Measurements on GaN (P63mc) find a band gap of 3.39 eV (300 K). HSE06@PBE predicts that GaN (P63/mmc) has a computed band gap Eg of 2.30 eV. LDA gives calcite-type ZnCO3 a computed band gap Eg of 3.57 eV.